First-principles data

1. gas-phase dissociation ScCl3(SMe2) → ScCl3 + Me2S: B2GP-PLYP-D3(BJ)//ωB97X-D3(BJ) (remark: not checked against measurements) bond dissociation energy at 0 K 1.47 eV
2. Ru-rich anti-phase boundary on the (2 1 0) plane with translation vector 1/2[1 -1 1] in RuAl (CsCl structure): LAK + Landauer transport (remark: the same calculation in r2SCAN missed its lab check on pure metals' clean boundaries) specific resistance 2.04 fΩ m², mean electron reflection probability 73.1 %, Landauer conductance per area 0.3582 ×10¹⁵ S/m²
3. an extra Ru atom in amorphous sp²-bonded BN, charge -1, mean over cells' lowest sites: r2SCAN meta-GGA (remark: the glass is a bond-switching model) Bader charge of Ru 0.27 e, net spin moment 1 μB
4. CF3 adsorbed on Rh(111) precovered with 6.0 O per nm², 1.01 nm² cell: RPBE//rev-vdW-DF2 (remark: the same calculation in rev-vdW-DF2 missed its lab check on clean surfaces) formation energy (against HF(g), CH4(g) and H2(g)) 3.28 eV, change in adsorption energy from the clean surface (positive if weaker) 0.29 eV
5. alpha-cristobalite SiO2 (101) surface carrying 4.9 × 10¹⁴ single silanols/cm², band of the skeletal bend at C bonded to Mo and O (mixed with the skeletal bend at Mo bonded to five C and O; the highest in wavenumber of 4 such; 2 modes per cell) at the reacting site after the step Mo(CO)6 → Mo(CO)5* + CO, cell area 1.6 nm²: DFT (PBEsol) (remark: not checked against measurements; the product may have lower forms; rough, from few k-points) infrared intensity (per cell, summed over both in-plane directions) 110 km/mol
6. *SiCl3N(C(CH3)(NCH3))(CH3) → *SiCl2N(C(CH3)(NCH3))(CH3) + *Cl on NiSi(111) (Ni/Si-term.): harmonic transition-state theory on RPBE//rev-vdW-DF2 (remark: a lower, chelated state may have been missed; the reactant is unbound in this method, so this means little) log10 of the forward rate constant in s⁻¹ (200 °C) 6.0, log10 of the forward rate constant in s⁻¹ (300 °C) 7.3, log10 of the forward rate constant in s⁻¹ (400 °C) 8.2
7. gas-phase bond fission of SiFClBr2 yielding SiFBr2 + Cl: ωB97M-V//ωB97X-D3(BJ) (remark: not checked against measurements) bond dissociation energy at 0 K 4.75 eV
8. bare (100) face of TiN, C atom (bonded to 2 N, and to Ti of the surface) of intact adsorbed 1,3-dimethylimidazol-2-ylidene, θ = 0.86 nm⁻²: r²SCAN+rVV10 bond length C-N 1.37 Å, bond length C-Ti (to the surface) 2.31 Å, height above the adsorbate-free surface's top heavy atom 2.3 Å